Calculated properties

Formula & Symmetry & Case & Functional & Remark & Result \\
\hline
amorphous Ga2O3 & - & Ga atom (neighbours O at 1.88, 1.91, 1.94, 1.95 and 1.96 Å; nearest metal Ga at 2.83 Å; 2.47 Å from the defect) at interstitial H (charge +1; as a hydroxyl; nearest metals Ga at 2.4 Å, Ga at 2.5 Å, Ga at 3.0 Å, Ga at 3.3 Å and Ga at 3.4 Å) & r2SCAN & not checked against measurements; a learned potential made the glass; without the cell's charged background, about 0.2 eV higher per unit of positive charge; with the core hole its sign may differ & initial-state Ga 1s binding-energy shift (relative to its element's mean in the defect-free film) 0.33 eV; initial-state Ga 1s binding-energy shift (relative to the same atom without the defect) 0.47 eV \\
Rh(OAc)⁺ → Rh⁺ + OAc (gas phase) & - & - & ωB97M-V//ωB97X-D3(BJ) & not checked against measurements; an atom's spin-orbit lowering may be too small & dissociation energy at 0 K 3.06 eV \\
bixbyite In2O3 & Ia-3 & He interstitial, in the lowest form on its migration path & r2SCAN & not checked against measurements & lowest principal value of the elastic dipole (positive if it expands the crystal) (charge 0) 1.1 eV; middle principal value of the elastic dipole (positive if it expands the crystal) (charge 0) 3.2 eV; highest principal value of the elastic dipole (positive if it expands the crystal) (charge 0) 3.2 eV \\
BN & F-43m & As on N's site, neutral & HSE06 & - & on-site force constant of As (in any direction) 51.9 eV/Å² \\
amorphous MgSiO3 & - & reaction Si-O + HF → Si-F + H-O of one molecule with one Si-O bond, at one 1.61 Å bond picked as typical, with the attacked Si bonded to 4 O, and the leaving O to 2 Si and 1 Mg at angles of 126° and 130° to the bond & r2SCAN+rVV10 & a learned potential made the glass; other bonds change too; the attacked bond doesn't fully break & zero-point correction to the reaction energy (from the free gas and the empty glass) 0.12 eV \\
amorphous oxide with a metal composition of In:Ga:Zn = 1:1:4 & - & Ga atom (neighbours O at 1.84, 1.84 and 1.84 Å; H at 1.65 Å; nearest metal Zn at 3.09 Å; 1.65 Å from the defect) at an O vacancy holding one H (charge -1; as H on metal; the missing O was bonded to 2 Ga and 1 Zn; nearest metals Ga at 1.8 Å, Zn at 1.9 Å, Ga at 2.7 Å, Ga at 3.1 Å and Ga at 3.4 Å) & r2SCAN & such values missed their lab check; a learned potential made the glass; it may ionize in a larger cell; metals trap two of the electrons, and in HSE06 such forms are almost never as stable as charge +1 & quadrupole coupling C_Q of ⁷¹Ga 13.1 MHz; field-gradient asymmetry η 0.86 \\
isolated slab with 5 metal-atom layers built from bulk P42/nmc ZrO2 in the (110) orientation & - & indexed on a 3.6 × 3.6 × 5.2 Å cell, bare, held to its symmetry & HSE06 on r2SCAN+rVV10 geometries & not checked against measurements; keeps its phase only while its symmetry is held; the k-mesh can miss a band edge & ionisation energy (mean of both faces) 8.12 eV; electron affinity (mean of both faces) 3.47 eV; calculated band gap (counting any surface states) 4.65 eV \\
Zn at the Rh/TiN coincidence phase boundary with (111) planes facing each other and Ti-terminated TiN & - & one solute atom per 1.00 nm², matched at 16:13 surface cells, rotated by 13.9°, TiN strained by -0.4% and -0.4% & PBEsol & the same calculation in r2SCAN missed its lab check; an idealized interface, with no sites tried inside the TiN; the conductor would break within itself first & Rice-Wang change in the work of separation per solute atom (negative if embrittling) (solute on the TiN fracture surface) 0.36 eV \\
clean Ru(0001) & - & reaction Ru(tmm)(CO)3 → Ru(tmm)(CO)3* (between the inhibitors; Ru(tmm)(CO)3 = tricarbonyl(trimethylenemethane)ruthenium) at a full inhibitor layer of ethanol (bound by EtOH → C2H5O* + ½ H2; 5.7 per nm²), less one molecule per cell,, 1.57 nm² cell, gas at 10 Pa & transition-state theory on rev-vdW-DF2//r2SCAN+rVV10 & not checked against measurements; from a constrained structure, not a true saddle; the inhibitors move aside, over an unknown barrier; the top may be a constrained point on the way into the layer; with estimated vibrations & log10 of the rate constant of the reaction from the adsorbed state in s⁻¹ (250 °C) 5.0 \\
cyclic adsorbate cyclo[C(CF3)CHC(CF3)OSiHO] on an Ir(111) slab & - & - & rev-vdW-DF2 & - & Si-H bond length within the adsorbate 1.48 Å \\
the aqueous conversion of [Ge(H2SiO4)(OH)4]²⁻ (trigonal bipyramidal, singlet, ligand bound by 1 O, protonated at O ×2) to [Ge(H3SiO4)(OH)5]²⁻ (octahedral, singlet, ligand bound by 1 O, protonated at O ×3) & - & balanced by liquid water; ligand, in any protonation state: silicate & ωB97M-V/SMD//B3LYP-D4 with no outer waters & not checked against measurements & standard Gibbs energy change at 25 °C 3.3 kJ/mol \\
Si(001)-(2×1), bare except at the reaction site & - & reaction CH3* → CH2* + H* (decomposition of an adsorbed fragment; the group's H moves to a surface Si atom that is two bonds from its site, and its C atom bonds to a surface Si atom that is bonded to its site) at the two atoms of one dimer (Si-CH3 and Si-H), 2.36 nm² cell & r2SCAN+rVV10 & a bare dimer is flat rather than buckled in some state; a state with two lone dangling bonds may have a lower, spin-polarized form & length of the new H-Si bond in the product 1.49 Å; length of the new C-Si bond in the product 1.89 Å \\
GaSb & F-43m & Sn substituting for Sb at the (111) coherent twin boundary, a rotation twin, charge -1 & HSE06 on r2SCAN geometries & not checked against measurements & segregation energy (on the site nearest the fault plane, negative if bound, from the side of the polar fault on which the guest's energy is lower) 0.011 eV; segregation energy (on the lowest site near the fault, negative if bound, from the side of the polar fault on which the guest's energy is lower) 0.000 eV \\
elementary step AlHCl2* + * → AlCl2* + H* on W(110) & - & - & r2SCAN+rVV10//rev-vdW-DF2 & this method puts whole depositions too far uphill; a pose with a barely broken bond is lower & reaction energy (each species adsorbed separately) 0.11 eV \\
amorphous In-Ga-Zn oxide (In:Ga:Zn = 5:1:3) & - & O atom (bonded to 3 In and 1 Zn; 2.66 Å from the defect) at an O vacancy (charge +2; the missing O was bonded to 2 In and 2 Zn; nearest metals In at 2.4 Å, Zn at 2.5 Å, Zn at 2.5 Å, In at 2.7 Å and Zn at 3.0 Å) & HSE06 on r2SCAN geometries & such values missed their lab check; a learned potential made the glass & quadrupole coupling C_Q of ¹⁷O -2.84 MHz \\
monoclinic (P21/c) ZrO2 with Y on 6.25% of the cation sites and compensating vacancies on 1.56% of the O sites & - & clamped to the polar phase's (111) plane at +2% biaxial strain, in its own lowest orientation, one quasi-random Zr30Y2O63 cell & PBEsol & not checked against measurements & energy relative to the polar Pca21 film -7.6 meV per formula unit \\